Task: estimate the transition-state theory on r2SCAN+rVV10 result for the reaction [C5H7O2]* + Hf(NEtMe)4 → NEtMe* + [C5H7O2]Hf(NEtMe)3* (Hf(NEtMe)4 = tetrakis(ethylmethylamido)hafnium) at a full inhibitor layer of acetylacetone (enol) (bound by Hacac + OH* → C5H7O2* + H2O; 3.3 per nm²) on a-HfO2 with a surface OH coverage of 6.7 per nm² (1.19 nm² supercell, gas pressure 10 Pa) (remark: not checked against measurements; a higher saddle may lie on the way; a product has no bond to the surface, and might desorb; an unconfirmed saddle; crowded by its periodic images; one patch of a glass that a learned potential made; with estimated vibrations).
Answer: common logarithm of the net per-site reaction rate in s⁻¹ at 150 °C, competition from other reactions ignored -27.7, common logarithm of the net per-site reaction rate in s⁻¹ at 250 °C, competition from other reactions ignored -23.8 and common logarithm of the net per-site reaction rate in s⁻¹ at 350 °C, competition from other reactions ignored -21.1

Q: What does r2SCAN+rVV10//rev-vdW-DF2 give for splitting of chemisorbed WO(OH) into adsorbed WO2 and a hydrogen adatom on Si-terminated WSi2(112) with the tetragonal structure (remark: the same calculation in rev-vdW-DF2 missed its lab check)?
A: The forward barrier E_a,fwd, referenced to the adsorbed reactant is 1.09 eV.

Q: What does r2SCAN on r2SCAN+rVV10 geometries give for the reaction Si-OH + NH3 → Si-NH2 + H2O of one molecule with one Si-OH bond in amorphous SiO2 with one OH group to six Si (modelled as Si36O75H6) (at one 1.62 Å bond picked for a low product, with the attacked Si bonded to 4 O, and the leaving O to 1 H and 1 Si at an angle of 114° to the bond) (remark: the same calculation in r2SCAN+rVV10 missed its lab check on reaction energies; the glass is a bond-switching model)?
A: The reaction energy ΔE (from the isolated molecule and bare glass, byproduct released as gas, negative if favorable) is 0.46 eV.

Q: What does one-shot HSE06 on r2SCAN+rVV10 orbitals and geometries give for a free-standing (100) film of 3 cation layers cut from antipolar orthorhombic (Pbca) ZrO2 (indexed on a 10.1 × 5.3 × 5.1 Å cell, bare) (remark: not checked against measurements; it may have no barrier to the lower form; only metastable; the k-mesh can miss a band edge)?
A: The electron affinity E_ea of the termination with the higher vacuum energy, using the bulk conduction band edge is 3.11 eV and the bulk-based EA of the surface with the lower E_vac is 2.77 eV.

Q: What does r2SCAN-D4//PBE0-D3(BJ) give for the gas-phase reaction MoO2Cl2 + NH3 → MoO2Cl(NH2) + HCl (remark: not checked against measurements)?
A: The ΔH(298 K) of reaction is 45.6 kJ/mol.

Task: estimate the RPBE//r2SCAN+rVV10 result for the etch step F2(g) → F (on a further Ge) + F (on its neighbour Ge and a further Ge), with the surface's Ge-Ge parted (the first reaction of F2 near the Si-Ge back bond of (*Ge)2SiF2; once the site has reacted with 1 F2) on Si0.5Ge0.5(100)-(2×1) with its dimer atoms each bearing one F (at a site where one Ge atom starts bonded to Si at 2.37, Ge at 2.43, Ge at 2.44, Ge at 2.44 Å, 1.22 nm² cell) (remark: r2SCAN+rVV10 missed its lab check on barriers; another bond may react more easily; one random arrangement of the alloy).
Answer: E(TS) − E(adsorbed state) 0.10 eV, ΔE_TS (relative to the separated reactants) 0.28 eV, activation barrier in the reverse direction 4.07 eV and overall activation barrier (maximum energy increase from any state to a subsequent one) 0.28 eV

Task: estimate the rev-vdW-DF2 result for CHNH2 adspecies on the Al termination of Al3Ta(110) (remark: this method missed its lab check).
Answer: formation energy E_f with respect to gaseous CH4, NH3 and H2 1.30 eV

Task: estimate the r2SCAN-D4//PBE0-D3(BJ) result for the gas-phase reaction WCl4(OiPr)2 → WCl4(OiPr) + OiPr (remark: not checked against measurements).
Answer: bond strength as the dissociation enthalpy at T = 298 K 302.9 kJ/mol